DFT results

When HCOOH* → COOH* + H* on Ru(101̄5) precovered with 2.2 tmm nm⁻² (1.35 nm² cell, tmm: trimethylenemethane) is calculated with rev-vdW-DF2 (remark: the layer has a lower arrangement that the search missed; the barrier may be too high, as the path starts above the reactants' lowest state; counts from the reactant's rearranged layer; the top may be too high, as its layer is in a higher form than the reactant's; the search may have missed a lower arrangement of the layer), the C-H distance in the transition state (breaking bond) is 1.34 Å, the magnitude of the transition state's imaginary frequency (rigid slab) is 127 cm-1, the net Bader charge on the adsorbate in the transition state is -0.51 e and the zero-point correction to the forward barrier is -0.10 eV.
We ran rev-vdW-DF2 on the surface step Ir(CH₂CHCH₂)(CO)₃* + O* → Ir(CH₂CCH₂)(CO)₃* + OH* on an Ir(111) slab carrying 7.4 preadsorbed O atoms per nm² (A = 1.61 nm²) (remark: the barrier may be far too high, as the path may not begin at the reactant's lowest pose) and found that its C-H distance in the transition state (breaking bond) is 1.29 Å, its H-O distance in the transition state (forming bond) is 1.36 Å, its magnitude of the transition state's imaginary frequency (rigid slab) is 1176 cm-1, its net Bader charge on the adsorbate in the transition state is -0.52 e and its zero-point correction to the forward barrier is -0.18 eV.